{"compound": "GaAlAsP", "space_group": "R3m", "system": "Co on Al's site", "method": "derived from HSE06, and from the study of a defect (r²SCAN, against HSE06's band edges)", "distance of Co's acceptor level from the nearer band edge [eV]": 0.36}
{"compound": "calcium ferrite-type strontium indate", "system": "Co(In) center", "method": "derived from HSE06, and from the study of a defect (r²SCAN, against HSE06's band edges)", "distance of Co's acceptor level from the nearer band edge [eV]": 0.87}